Simulation summary

## SiC (space group P63mc), Ti on Si's site at the Si core of the basal 90° Shockley partial, 4H polytype, Burgers vector 1/3⟨1-100⟩, line along ⟨11-20⟩, glide plane (0001), core structure: glide set, with the double-period reconstruction, one defect per 12.3 Å of line
HSE06 on r2SCAN geometries results
remark: the same calculation in r2SCAN missed its lab check in Si
binding energy to the dislocation (positive if they attract, Fermi level 0.6 eV above the valence band): 1.31 eV
binding energy to the dislocation (positive if they attract, Fermi level 2.91 eV above the valence band): 1.38 eV

## Ru (space group P63/mmc), Rh on Ru's site at the prismatic ⟨a⟩ edge dislocation, Burgers vector 1/3⟨11-20⟩, line along [0001], glide plane (1-100), one defect per 8.5 Å of line
RPBE on PBEsol geometries results
remark: the same calculation in r2SCAN missed its lab check in other metals
binding energy to the dislocation (positive if they attract): 0.30 eV

## W (space group Im-3m), Mg on W's site at the 1/2⟨111⟩ edge dislocation, Burgers vector 1/2⟨111⟩, line along ⟨112⟩, glide plane (110), one defect per 7.7 Å of line
PBEsol results
remark: the same calculation in r2SCAN missed its lab check
binding energy to the dislocation (positive if they attract): 0.87 eV

## elemental tantalum (space group Im-3m, cubic), interstitial boron atom at the 1/2⟨111⟩ screw dislocation, dislocation with b = 1/2⟨111⟩ lying along ⟨111⟩, defect–image distance 8.5 Å along the line
r2SCAN on PBEsol geometries results
remark: this method missed its lab check
binding energy to the dislocation (positive if they attract): 0.68 eV

## Rh (space group Fm-3m), In on Rh's site at the 1/2⟨110⟩ 60° dislocation, Burgers vector 1/2⟨110⟩, line along ⟨110⟩, glide plane (111), one defect per 8.0 Å of line
PBEsol results
remark: the same calculation in r2SCAN missed its lab check in other metals
binding energy to the dislocation (positive if they attract): 0.71 eV

## Ge (space group Fd-3m), Sn on Ge's site at the 90° Shockley partial, Burgers vector 1/6⟨112⟩, line along ⟨110⟩, glide plane (111), core structure: glide set, with the double-period reconstruction, one defect per 16.1 Å of line
r2SCAN results
remark: this method missed its lab check in Si
binding energy to the dislocation (positive if they attract, Fermi level 0.02 eV above the valence band): 0.36 eV
binding energy to the dislocation (positive if they attract, Fermi level 0.24 eV above the valence band): 0.36 eV

## elemental silicon (space group Fd-3m, cubic), interstitial carbon atom at a 30° Shockley partial dislocation, Burgers vector 1/6⟨112⟩, line along ⟨110⟩, glide plane (111), core structure: glide set, with its core atoms paired along the line, one defect per 15.4 Å of line
dielectric-dependent r2SCAN hybrid on r2SCAN geometries results
remark: the same calculation in r2SCAN missed its lab check
binding energy to the dislocation (positive if they attract, charge 0): 1.60 eV

## gallium monoarsenide (space group F-43m, cubic), substitutional Mn on the Ga site at the As-core 30° Shockley partial, Burgers vector 1/6⟨112⟩, line along ⟨110⟩, glide plane (111), core structure: glide set, with its core atoms paired along the line, one defect per 16.0 Å of line
HSE06 on r2SCAN geometries results
remark: the same calculation in r2SCAN missed its lab check in Si; includes the potential of a charged line, which depends on the cell
binding energy to the dislocation (positive if they attract, charge -1): 0.56 eV

## iridium (space group Fm-3m, cubic), Ar solute substituting for Ir at the 60° dislocation with Burgers vector 1/2⟨110⟩, 1/2⟨110⟩(111) slip system, dislocation line along ⟨110⟩, one defect every 8.1 Å along the dislocation
r2SCAN on PBEsol geometries results
remark: this method missed its lab check in other metals
binding energy to the dislocation (positive if they attract): 2.43 eV

## gallium mononitride (space group P6_3mc, hexagonal), interstitial F at the threading screw (c-type) dislocation, Burgers vector b = [0001], ξ ∥ [0001], most stable core structure found, defect spacing of 10.4 Å along the dislocation line
HSE06 on r2SCAN geometries results
remark: the same calculation in r2SCAN missed its lab check in Si; the core shifts or is rebuilt, so it depends on the defects' spacing
binding energy to the dislocation (positive if they attract, Fermi level at mid-gap, charge +1 at the core and -1 in the bulk): 3.04 eV
binding energy to the dislocation (positive if they attract, charge -1): 1.79 eV

## Mo (space group Im-3m), Fe on Mo's site at the 1/2⟨111⟩ screw dislocation, Burgers vector 1/2⟨111⟩, line along ⟨111⟩, one defect per 8.1 Å of line
RPBE on PBEsol geometries results
remark: the same calculation in r2SCAN missed its lab check in other metals
binding energy to the dislocation (positive if they attract): 0.42 eV

## copper (space group Fm-3m, cubic), Pt solute substituting for Cu at the 60° dislocation with Burgers vector 1/2⟨110⟩, 1/2⟨110⟩(111) slip system, dislocation line along ⟨110⟩, one defect every 7.6 Å along the dislocation
r2SCAN on PBEsol geometries results
remark: this method missed its lab check
binding energy to the dislocation (positive if they attract): 0.15 eV